First-principles data

We ran DFT (r2SCAN) on FePt4CuGa2 (space group #123) and found that its ΔHf is -0.47 eV/atom.

When FeRuRh6 (space group #123) is calculated with DFT (r2SCAN), the ΔHf is -0.05 eV/atom.

When Zr2GaSi (space group #38) is calculated with DFT (r2SCAN), the ΔHf is -0.88 eV/atom.

When Ti2S (space group #62) is calculated with DFT (r2SCAN), the ΔHf is -1.16 eV/atom.